Computed values

Li4IrAuIn2 (P-6m2) by PET-MAD-S 1.6 (machine-learned potential) → incompressibility 57 GPa
AgLi3Cl4 (R3m, #160) by WC → incompressibility 27 GPa
InBPSb (P3m1, #156) by BEEF-vdW → incompressibility 67 GPa
SnZr4C2Se (P-6m2, #187) by MACE-MPA-0 (machine-learned potential) → incompressibility 147 GPa